Simulation summary

indium gallium zinc oxide (InGaZnO4) [P2/m], Ir substitutional on Ga (IrGa), ordered cation distribution, stable (not metastable) configuration for each charge state / DD-r²SCAN (remark: the supercell may bias an open shell's anisotropy; not checked against measurements) / slope of defect formation energy vs. (001) biaxial tensile strain, charge state +1, Fermi level at VBM -5 meV/% / strain coefficient of the formation energy for uniaxial stress along [100], tension positive, charge state q = +1, EF = VBM 29 meV/%